r2SCAN+rVV10 predicts that P63/mmc TaS2(0001) on I4/mcm Ta2Ni(110), fit 2 has an interfacial work of separation of 3.20 J/m2, a shortest nearest-neighbor distance across the interface of 2.35 Å and a work function difference (film minus the substrate) of 2.07 eV. r2SCAN+rVV10 gives Pbca HfO2(010) on Immm LiC(011) an interfacial work of separation of 1.56 J/m2, a shortest nearest-neighbor distance across the interface of 1.78 Å and an interface dipole Δ of 1.90 eV.